Calculated properties

Ge5Si2C in P3m1 by SevenNet-0 (machine-learned potential) -> frequency of the lowest Γ-point optical mode (negative values denote imaginary frequencies) 49.10 cm⁻¹
CdAl4P4Te in R3m, +2% uniaxial strain along [11-20] by LDA -> average volume per atom 22 Å³/atom
Sr2NBr in R-3m by PBEsol -> calculated bandgap 1.8 eV
Ca2Sn4SeS5 in Cmmm by PBEsol -> D_calc 4.604 g/cm³, mean nearest-neighbor separation 2.849 angstrom, a-axis length 5.750 angstrom, b 17.33 angstrom, c-axis length 5.750 angstrom, mean bond length at the S site for 6-fold coordination 2.877 angstrom